DFT results

- Ti substituting for Ru at the coincidence interface of RuAl(110) with Si-terminated 3C-SiC(111), most stable site, one solute atom per 1.64 nm², matched at 13:20 surface cells, rotated by 16.1°, SiC strained by 0.8% and -1.3%: r2SCAN (remark: an idealized interface, with no sites tried inside the SiC; the host has moments that may be an artifact) shortest Ti–C interatomic distance involving the solute 2.44 Å, shortest Ti–Ru interatomic distance involving the solute 2.62 Å, shortest Ti–Si interatomic distance involving the solute 2.63 Å, shortest Ti–Al interatomic distance involving the solute 2.64 Å, net atomic charge of the Ti solute (Bader) 1.23 e, Hirshfeld magnetic moment of the Ti solute 0.00 Bohr magnetons